Computed values

| compound | symmetry | system | method | remark | result |
|---|---|---|---|---|---|
| ZnGaInO4 | #10 | gallium–oxygen divacancy (VGa–VO), Ga and Zn ordered in rows, charge 0, spin 1/2, on the O site with 2 Ga and 2 Zn at a mean 1.99 Å, about C1 symmetry, nucleus: Zn with 4 O at 1.96 to 1.99 Å, 1.99 Å from the atom with the most spin | HSE | the isotropic part lacks core polarization | principal component of A(⁶⁷Zn) with the smallest absolute value -14.8 MHz; principal component of A(⁶⁷Zn) with the second-largest absolute value -15.4 MHz; principal component of A(⁶⁷Zn) with the largest absolute value -18.9 MHz |
| low quartz (SiO2) | - | complex of a Zr-on-Si substitution and a H interstitial (Zr_Si–H_i), charge -1, atom: Zr with 1 H at 1.92 Å and 4 O at 1.96 to 2.00 Å, part of the defect | r²SCAN ΔSCF | such values missed their lab check, which had only other elements | Zr 3d binding energy minus that of zirconium substituting for silicon in charge state 0 -1.73 eV; Zr 3d initial-state CLS vs. Zr_Si (q = 0) -1.50 eV; Zr 3d XPS shift due to final-state effects (referenced to zirconium substituting for silicon in the 0 charge state) -0.23 eV |
| amorphous gallium zinc oxide with an atomic Ga:Zn ratio of 1:1 | - | Zn atom (neighbours O at 1.92, 1.98 and 1.99 Å; nearest metal Ga at 2.73 Å; 1.93 Å from the defect) at an O vacancy (charge +1; the missing O was bonded to 1 Ga and 3 Zn; nearest metals Zn at 1.9 Å, Zn at 1.9 Å, Ga at 2.0 Å, Zn at 2.1 Å and Zn at 3.7 Å) | LAK on r²SCAN geometries | a learned potential made the glass; this form is never the stable one in HSE06 | atomic s spin population ρs in the PAW sphere 0.029 electrons; α minus β p-electron population in the atom's PAW sphere 0.032 electrons; d-orbital spin population in the atom's PAW sphere 0.008 electrons |
| RuO(CH2CHCHCH2)* dissociation to Ru(CH2CHCHCH2)* + O* at the (10-11) surface of ruthenium | - | - | RPBE//rev-vdW-DF2 | - | Ea from the adsorbed reactant 0.23 eV |
| amorphous InGaZnO_x (In/Ga/Zn molar ratio 5/1/6) | - | O atom (bonded to 2 In and 2 Zn; 2.97 Å from the defect) at interstitial H (charge -1; as H on metal; nearest metals In at 1.9 Å, In at 1.9 Å, In at 2.8 Å, Zn at 3.0 Å and Zn at 3.2 Å) | r²SCAN | such values missed their lab check; a learned potential made the glass; usually not the lowest form at this charge | C_Q(¹⁷O) 4.03 MHz; quadrupole asymmetry parameter η 0.24 |
| gas-phase electron-impact dissociative ionization SiCl2(NiPr2) + e⁻ → Cl⁺ + SiCl(NiPr2) + 2e⁻ | - | - | ωB97M-V//ωB97X-D3(BJ) | not checked against measurements | thermochemical threshold at 0 K 15.61 eV |
| elementary step CH3CCCCH2* + O* → CH3CCCCH* + OH* on Mo(110) | - | - | r²SCAN+rVV10//rev-vdW-DF2 | the same calculation in rev-vdW-DF2 missed its lab check | activation energy relative to the separately adsorbed reactants 1.20 eV |
| Rh | #225 | interstitial O paired with Al substituting for Rh, supercell of 108 sites, d_pair = 1.76 Å, no host neighbors in common, CN(O–Rh) = 3 | r²SCAN | - | excess relaxation volume of the pair over the two separated defects combined -1.9 Å3; maximum host-atom displacement 0.22 angstrom; Bader charge on Al 2.18 e; shortest aluminum-rhodium distance 2.48 angstrom; distance of the aluminum atom from its nominal lattice position 0.32 angstrom; Bader charge on O -1.11 e |